Simulation summary

According to DFT-r2SCAN, AsB in F-43m ((001)[110] shear loading, all other σij = 0) has a shortest B-As distance (among the unstrained crystal's neighbours, at the highest stress) of 1.96 Å and a longest B-As distance (among the unstrained crystal's neighbours, at the highest stress) of 2.38 Å.